Simulation summary

1. ZrMoN2 (zirconium molybdenum nitride) [Pnma, #62]: PET-MAD-S 1.6 (machine-learned potential) formation energy from the elements -1.32 eV atom⁻¹
2. ScInGa2O6 (scandium indium gallium oxide) [Cm, #8]: DD-r²SCANH calculated largest spacing between adjacent energy levels near the Fermi level 4.921 eV, calculated gap between the highest occupied and lowest unoccupied levels 4.921 eV
3. U2SbAsSe2 [P21/m, #11]: DFT-LDA magnetic moment 0.79 μB per atom
4. Nb-Mo-Ru compound Nb3MoRu [Cmcm, #63], (001) facet, slab thickness = 9.0 Å: r²SCAN surface formation energy 2.68 J m-2
5. PtAl4Si (platinum aluminum silicide) [R-3m, #166], (10-10) facet, slab thickness = 4.9 Å: N12 (remark: doubtful: it includes the strain energy of another functional's geometry) surface formation energy 1.39 J m-2
6. GeSiC(100) slab [I41md, #109], slab thickness = 10.0 Å: GGA-PBEsol surface formation energy 1.07 J m-2
7. Pd-Au-Sn compound Pd2AuSn4 [R-3m, #166], (0001) facet, slab thickness = 9.2 Å: GGA-PBEsol surface formation energy 0.93 J m-2
8. Sc2ZrS (scandium zirconium sulfide) [C2/m, #12]: r²SCAN crystallographic density Dx 4.120 g/cm3, mean nearest-neighbor separation 2.510 angstrom, average distance from S to its 6 nearest neighbors 2.518 angstrom
9. NaBC(11-20) slab [P63/mmc, #194], slab thickness = 7.0 Å: r²SCAN+D3(BJ)-ATM calculated direct band gap 1.391 eV
10. V5Se2S2 [C2/m]: HISS calculated band gap 0.00 eV
11. MgAgZn2 [I-4m2], neutral Ag-on-Mg antisite, 32-atom cell, from the pure elements: r²SCAN defect formation energy 0.24 eV
12. CoVO4 [C2/m], Hf substituting for V, 1 in 6: MS-B86bl (remark: doubtful: it includes the strain energy of another functional's geometry) ΔE_sub -1.36 eV
13. NbMoSi [Pnma]: r²SCAN cell length a 6.802 angstrom, unit-cell parameter b 3.386 angstrom, cell length c 8.065 angstrom
14. Cr-Ru compound CrRu3 [P63/mmc, #194], (0001) facet, slab thickness = 10.6 Å: GGA-PBEsol electronic density of states near the Fermi level (within about 0.2 eV) 1.216 states/eV per atom, spin polarization P close to the Fermi level 8.36 %, maximum atom-resolved spin moment 1.377 Bohr magnetons
15. SrTl2S2 (strontium thallium sulfide) [R-3m, #166]: rev-vdW-DF2 calculated band gap 1.45 eV
16. K3WO3F3 [R3, #146], Rb atom occupying a K lattice site (site 2 of 3), site fraction 1/12: DFT-LDA calculated largest spacing between adjacent energy levels near the Fermi level 4.403 eV, calculated gap between the highest occupied and lowest unoccupied levels 4.403 eV [expt.: undoped K3WO3F3 (monoclinic, Cm): band gap = 4.3 eV (298 K)]
17. Ba-Zn-Al compound Ba2ZnAl [R3m, #160], (11-20) facet, slab thickness = 4.5 Å: r²SCAN+SOC E_vac − EF 2.40 eV
18. SrFeO2Cl(110) slab [C2/m, #12], slab thickness = 10.8 Å: HSE (remark: not the ground state) maximum atom-resolved spin moment 4.028 Bohr magnetons
19. Ta2CSb2 [R-3m, #166], Zr atom occupying a Ta lattice site, site fraction 1/14: r²SCAN+D3(BJ) electronic density of states near the Fermi level (within about 0.4 eV) 0.435 states/eV per atom
20. Ga3As2Sb(110) slab [Cmc21, #36], slab thickness = 12.1 Å: HSE CBM depth below vacuum 3.66 eV
21. Sn2Te5 (tin telluride) [C2/m, #12], (100) facet, slab thickness = 11.7 Å: SevenNet-l3i5 (machine-learned potential) surface formation energy 0.13 J m-2
22. chalcopyrite AgGaSe2 [I-42d, #122], Sn atom occupying an Ag lattice site, site fraction 1/8: HSE calculated largest spacing between adjacent energy levels near the Fermi level 0.589 eV, calculated gap between the highest occupied and lowest unoccupied levels 0.000 eV [expt.: undoped AgGaSe2 (I-42d): band gap = 1.83 eV]
23. BeSnSb2 [I-42d], (110) surface, 19.2 Å film: r²SCAN CBM depth below vacuum 4.54 eV
24. ZnTe (zinc telluride) [P6422, #181], Pt atom occupying a Zn lattice site, site fraction 1/12: HSE calculated largest spacing between adjacent energy levels near the Fermi level 0.227 eV, calculated gap between the highest occupied and lowest unoccupied levels 0.227 eV [expt.: undoped ZnTe (zincblende, F-43m): band gap = 2.3 eV]
25. Ca2Pt3CuAs4 (calcium platinum copper arsenide) [P-4m2, #115]: OFR2 electronic density of states near the Fermi level (within about 0.4 eV) 0.350 states/eV per atom
26. Ti3InN (titanium indium nitride) [Cmmm, #65], As atom occupying a N lattice site, site fraction 1/6: HSE electronic density of states near the Fermi level (within about 0.4 eV) 0.477 states/eV per atom
27. Pt2PdGe (platinum palladium germanide) [Fmmm, #69], Sn atom occupying a Ge lattice site, site fraction 1/8: r²SCAN+D3(BJ)+SOC electronic density of states near the Fermi level (within about 0.4 eV) 0.329 states/eV per atom
28. Ca2Nb2SnGe [Cmcm]: r²SCAN atomic volume 23.5 Å3/atom
29. Ba2PdSe [R-3m], (11-20) surface, 6.8 Å film: r²SCAN surface formation energy 0.68 J m-2
30. hexagonal YH3O3(0001) slab [P63/m, #176], slab thickness = 8.7 Å: vdW-DF3-opt1 calculated band gap 3.75 eV
31. V-Cr compound V3Cr5 [Cmmm, #65], Mn atom occupying a vanadium lattice site (site 1 of 2), site fraction 1/12: TM electronic density of states near the Fermi level (within about 0.4 eV) 0.706 states/eV per atom
32. TiNi2Si6 [P-3m1], neutral Si vacancy (next to 1 Ni, 3 Si and 3 Ti), 36-atom cell: OFR2 electronic density of states near the Fermi level (within about 0.4 eV) 0.330 states/eV per atom